DFT results

Within r2SCAN+U, Mn3NbO8 (Cc, monoclinic) is found to have a dNN(Mn–O) of 1.85 Å and a dNN(Nb–O) of 1.88 Å.